Calculated properties

compound  symmetry  case  method  remark  result
gas-phase dissociative electron attachment e⁻ + ScCl3(SMe2) → ScCl3⁻ + Me2S  -  -  CCSD(T)//ωB97X-D3(BJ)  not checked against measurements  thermochemical threshold energy at 0 K -0.33 eV
amorphous HfOF2  -  reaction Hf* + 4 F* + 2 Sn(acac)2(g) → Hf vacancy + HfF2(acac)2(g) + 2 SnF(acac)(g) at a top Hf atom (originally bonded to 6 F), 1.39 nm² cell  r²SCAN+rVV10  this method missed its lab check on which materials etch; one site of one small amorphous model  overall reaction energy per atom removed 1.92 eV
individual Fe adatom at the Ru(0001) B-step with triangular microfacets  -  -  transition-state theory on PBEsol  the same calculation in r2SCAN+rVV10 missed its lab check on barriers; the prefactor is assumed, and may be tenfold off  rate per path of descending the step by exchange (25 °C) 0.040 s⁻¹; rate per path of descending the step by exchange (100 °C) 25 s⁻¹; rate per path of descending the step by exchange (250 °C) 37000 s⁻¹; rate per path of descending the step by exchange (400 °C) 2.2e+06 s⁻¹
β-Si$_{3}$N$_{4}$  -  antisite silicon on the nitrogen sublattice next to a magnesium-for-silicon substitution, charge +1, on the N site with 3 Si at 1.73 Å, atom: Si with 3 N at 1.88 to 2.02 Å, part of the defect  HSE06 ΔSCF on r²SCAN geometries  such values missed their lab check; the frozen core may make Si's shifts 10 to 20% too large  core-level Si 2p binding-energy shift (relative to the perfect crystal) -0.50 eV
TaN  P-62m  Ti migration by the vacancy mechanism, on Ta's site, paired with a vacancy of Ta  optB86b-vdW on r²SCAN geometries  not checked against measurements; activation energies built on it missed their lab check  migration barrier (within the (001) plane) 3.80 eV; upper bound on the migration barrier (in all three dimensions) 4.02 eV; top of the highest hop in which the guest moves (above the lowest guest-vacancy pair) 2.80 eV
a-In–Ga–Zn–O with cation ratio In:Ga:Zn = 2:1:3  -  Zn atom (bonded to 4 O; 3.78 Å from the defect) at interstitial H (charge -1; as a hydroxyl; nearest metals Zn at 2.1 Å, Zn at 2.3 Å, Zn at 2.4 Å, In at 2.5 Å and In at 2.7 Å)  DFT-r2SCAN  such values missed their lab check; a learned potential made the glass; the structure isn't a minimum in HSE06; metals trap two of the electrons, and in HSE06 such forms are almost never as stable as charge +1; includes a lasting rearrangement of the glass  quadrupole coupling C_Q of ⁶⁷Zn 21.8 MHz; field-gradient asymmetry η 0.88
wurtzite GaN  P6$_{3}$mc  lithium interstitial next to a calcium-for-gallium substitution, charge 0, atom: Ca with 4 N at 2.22 to 2.24 Å, part of the defect  r²SCAN ΔSCF  such values missed their lab check, which had only other elements  core-level Ca 2p binding-energy shift (relative to Ca on Ga's site at charge -1) 0.42 eV; initial-state part of the Ca 2p shift (relative to Ca on Ga's site at charge -1) 0.39 eV; final-state (screening) part of the Ca 2p shift (relative to Ca on Ga's site at charge -1) 0.03 eV
Ti  P6$_{3}$/mmc  isolated 0.67 nm thick (10$\bar{1}$1) slab, 6 atomic layers, both faces Ti-terminated and cut 0.37 Å above the next layer  PBEsol on rescaled r²SCAN geometries  this method missed its lab check on elements' work functions  work function 4.21 eV
solid CaF$_{2}$  Fm-3m  etch reaction CaF2(s) + C2H6(g) → CaF(C2H5)(g) + HF(g)  HSE06-D3(BJ)//r²SCAN+rVV10  only r2SCAN+rVV10 has a lab check's verdict  overall reaction energy per atom removed 7.39 eV
ZrHfO$_{4}$  Pc  zirconium vacancy next to a tungsten-for-hafnium substitution, polar orthorhombic phase, Hf and Zr in alternate (001) planes, charge -3, spin 1/2, about C1 symmetry, nucleus: W with 7 O at 1.77 to 2.50 Å, part of the defect and with the most spin  r²SCAN on HSE06 geometries  transition-metal guests' couplings missed their lab check; the orbital term is left out, and may be large; the isotropic part lacks core polarization; in a test radical the isotropic part was over 25% off the all-electron value  axial ¹⁸³W hyperfine coupling b (A∥ = a + 2b) -28.7 MHz
an N dangling bond (backed by three Ga) with O in place of the N near the interface of SiO2 on the polar faces of GaN  -  1.1 Å into the GaN from interface 2, the N face, (000-1), of GaN against SiO2  HISS  one site in one model; not checked against measurements  passivation reaction energy (negative if exothermic) exchanging atoms with O2 molecules and N2 molecules (Fermi level at mid-gap of GaN) -4.44 eV
rocksalt MgO  -  zinc-for-magnesium substitution, net spin 1 μB at charge +1 and 0 μB at charge 0  HISS + one-dimensional multiphonon theory with HSE06 coupling  such values missed their lab check badly, and real capture can be far faster  direct multiphonon capture cross-section at 300 K (hole capture at charge 0) 9.2e-18 cm²